DFT results

Within r2SCAN on HSE06 geometries, Ir in an interstitial position in Si (charge 0, spin 1/2, about Cs symmetry, nucleus: Si with 4 Si at 2.36 to 2.37 Å, 5.95 Å from the atom with the most spin, mean of 2 alike) is found to have a Voronoi atomic spin population ρ of 0.015 electrons.